First-principles data

## SrAl2Si2 in P-3m1, trigonal
r2SCAN+rVV10 results
density of states within about 0.4 eV of the Fermi energy: 0.106 states/eV per atom

## ordered In0.5Ga0.5P0.5As0.5 (11-20) in R3m, rhombohedral, 4.1 Å thick layer
DFT (LDA) results
conduction band minimum below the vacuum level: 3.78 eV

## Sc6GaTe2 in P-62m, hexagonal, neutral Te vacancy, 27-atom supercell, elemental reference states
DFT (r2SCAN) results
remark: doubtful: it includes the strain energy of another functional's geometry
energy of formation: 4.33 eV

## SnSi5Ge3C3 in Pm
DFT-PBEsol results
remark: doubtful: the cell and its end members may not have kept one structure
mixing enthalpy with respect to Pm SnSi5Ge6 and Pm SnSi5C6: 259.7 meV per atom

## Lu2GeSiO7 in Cm, monoclinic
DFT-PBE results
mean atomic volume: 13.2 Å³ per atom

## Cd6S5Se in P3m1, trigonal
revPBE results
remark: doubtful: it includes the strain energy of another functional's geometry
heat of formation: -0.59 eV/atom

## hcp Ag in P63/mmc, (0001) surface, 7.2 Å film
DFT-PBE results
mean nearest-neighbour distance: 2.916 angstrom
extent of the slab's atomic coordinates along the surface normal: 4.751 angstrom
minimum interatomic distance: 2.916 angstrom

## TiGeSi in C2/c, monoclinic, neutral Ti vacancy, 36-atom host supercell
DFT-PBE results
density of states within about 0.4 eV of the Fermi energy: 0.437 states/eV per atom

## PtPdF8 (100) in C2, monoclinic, 10.1 Å thick layer
PET-MAD-S 1.6 (machine-learned potential) results
surface formation energy: 0.62 J m⁻²

## SnPbTe2 in P4/mmm, tetragonal
HSEsol results
calculated band-gap energy: 0.34 eV

## MnBi2Te4 in R-3m, rhombohedral, neutral antisite Bi on the Te sublattice (next to 3 Bi), 28-atom supercell, elemental reference states
PBE+D3(BJ) results
energy of formation: 0.49 eV

## epsilon-MoO3, 2D sheet, 2-layer
rev-vdW-DF2 results
cleavage energy Ecl: 0.28 J m⁻²

## rock-salt ZnO
DFT (r2SCAN) results
calculated largest energy gap near the Fermi level: 1.516 eV
calculated E_LUMO − E_HOMO: 1.516 eV
experiment: ZnO (P63mc): band gap 3.4 eV (298 K)

## SrLaGaO4 in I4mm, (100) surface, 9.6 Å film
DFT-PBEsol results
conduction band minimum below the vacuum level: 1.86 eV

## monoclinic Cu2GeS3 (010) in Cc, monoclinic, 11.1 Å thick layer
DFT-PBEsol results
ionization potential: 5.07 eV

## LiZrSiP (100) in P4/nmm, tetragonal, 7.1 Å thick layer
DFT (LDA) results
mean nearest-neighbour distance: 2.427 angstrom
extent of the slab's atomic coordinates along the surface normal: 6.086 angstrom
minimum interatomic distance: 2.359 angstrom

## ordered Cs0.5Rb0.5GeCl3 in Pm, monoclinic
DFT (r2SCAN) results
effective mass of electrons: 1.38 mₑ

## chalcopyrite CuGaSe2 in I-42d, tetragonal, Mn replacing Cu, (001)-oriented, in-plane biaxial strain of -1.6%, 1 of 8 sites doped
DFT-PBEsol results
total magnetic moment per cell: 4.075 μB
maximum spin magnetic moment on a single atom: 3.597 μB

## ordered Sc0.5In0.5N in Pmmn, orthorhombic
DFT-PBEsol results
heat of formation: -0.94 eV/atom

## RhCo in P-6m2, hexagonal
DFT-PBE results
total magnetic moment per atom: 1.25 μB/atom

## LaCrAsS in P4/nmm, tetragonal
DFT-PBEsol results
lattice parameter a: 4.529 angstrom
cell length c: 8.504 angstrom

## GeSi2N4 (010) in P2_1/m, monoclinic, 7.5 Å thick layer
HSE06@PBE results
ionization potential: 6.72 eV

## rock-salt NbC (001) in Fm-3m, cubic, 6.7 Å thick layer
PW91 results
remark: doubtful: it includes the strain energy of another functional's geometry
surface formation energy: 1.42 J m⁻²
experiment: NbC (Fm-3m): mean surface energy 2.35 J/m²

## MnP-type ZrTe in Pnma
DFT-PBE results
heat of formation: -0.89 eV/atom

## ZnGaPS (11-20) in R3m, rhombohedral, 7.6 Å thick layer
DFT-PBEsol results
calculated band-gap energy: 1.93 eV

## MgIr2Si in Fm-3m, (110) surface, 8.4 Å film
SevenNet-l3i5 (machine-learned potential) results
surface formation energy: 1.08 J m⁻²

## CsRbSnI6 in F-43m, Hf substituting for Sn, 1 in 4
DFT (LDA) results
remark: doubtful: it includes the strain energy of another functional's geometry
energy of substitution: -3.00 eV

## BaCu2O2 in I4_1/amd, tetragonal
SevenNet-l3i5 (machine-learned potential) results
heat of formation: -1.34 eV/atom

## WGeSi, (100)-oriented film, ca. 8 Å thick, outermost germanium exchanged for platinum
DFT (LDA) results
density of states within about 0.2 eV of the Fermi energy: 0.749 states/eV per atom

## PdNi2Si6 in Fmmm, orthorhombic
DFT (LDA) results
density of states within about 0.4 eV of the Fermi energy: 0.307 states/eV per atom

## vacancy-ordered double perovskite Cs2PbCl6 (111), 12.5 Å thick layer
PBE+D3(BJ) results
ionization potential: 7.00 eV

## CaF2 in Fm-3m, cubic, O replacing F, on 1 of 16 sublattice sites
vdW-DF-cx results
total magnetic moment per cell: 1 μB
maximum spin magnetic moment on a single atom: 0.668 μB